DFT results

With PW91, we obtain for B2 RuGa a DOS within ~0.2 eV of E$_F$ of 0.923 states/eV per atom, a mean Fermi velocity ⟨v$_F$⟩ of 4.695 10⁵ m/s, an intraband plasma frequency ω$_p$ (isotropic average) of 7.317 eV and a directionally averaged resistivity–mean free path product of 5.819 10⁻¹⁶ Ω m².
With DFT (PBE), we obtain for Fe2NiSi [F-43m] (at 20 GPa) a DOS within ~0.2 eV of E$_F$ of 0.982 states/eV per atom, a mean Fermi velocity ⟨v$_F$⟩ of 2.787 10⁵ m/s, an electron spin polarization in an energy window around E$_F$ of -49.96 % and a highest spin moment of any atom of 2.403 μB.
With DFT (PBE), we obtain for orthorhombic WMoN$_2$ [Pmma, no. 51] (biaxially strained by +1.2% in the (010) plane) a DOS within ~0.2 eV of E$_F$ of 0.465 states/eV per atom, an E$_{strain}$ of 6.665 meV per atom and a direction-averaged in-plane stress σ$_{ip}$ (positive for tension) of 8.560 GPa.
With r2SCAN+rVV10, we obtain for rhombohedral GeSb$_2$S$_4$ [R$\bar{3}$m, no. 166] a DOS within ~0.2 eV of E$_F$ of 0.370 states/eV per atom.